Computed values

ScTe₃ (Cmcm, #63), nanosheet, 1-layer by rVV10 -> formation enthalpy -0.58 eV atom⁻¹
SrCoRuGe₂ (I-4m2, #119) by TM (remark: doubtful: it includes the strain energy of another functional's geometry) -> formation enthalpy -0.46 eV atom⁻¹
PtCo2Ru2Al5 (C2/m) by r²SCAN -> formation enthalpy -0.46 eV atom⁻¹
CaRu₂Ga₃ (Cmcm, #63) by DFT-LDA (remark: doubtful: it includes the strain energy of another functional's geometry) -> formation enthalpy -0.38 eV atom⁻¹
Ti₅Mn₄Cu (P4/mmm, #123) by r²SCAN (remark: doubtful) -> formation enthalpy -0.14 eV atom⁻¹
Zr₂Sn₃S₅Se₅ (Cm, #8), nanosheet, 1-layer by rVV10 -> formation enthalpy -0.70 eV atom⁻¹
Mg₂La₃Ag (P4/mmm, #123) by DFT-LDA (remark: doubtful: it includes the strain energy of another functional's geometry) -> formation enthalpy -0.09 eV atom⁻¹
NaNiO2 (Pmmn) by GGA-PBEsol -> formation enthalpy -1.17 eV atom⁻¹